Simulation summary

surface reaction Al(CH3)Br_ads → AlBr_ads + CH3_ads over Mo(110); harmonic transition-state theory on optB88-vdW//rev-vdW-DF2 (remark: the same calculation in rev-vdW-DF2 missed its lab check on barriers; the barrier may be far too high, as the path may not begin at the reactant's lowest pose; no saddle, as the path falls straight to the products); log10 of the reverse rate constant in s⁻¹ at 300 °C, per site at unit coverages: 6.9
CH3C* → CH3* + C* on Si-terminated TiSi2(111) in the C54 structure; harmonic transition-state theory on RPBE//rev-vdW-DF2 (remark: the surface itself rearranges); log10 of the reverse rate constant in s⁻¹ at 300 °C, per site at unit coverages: 1.9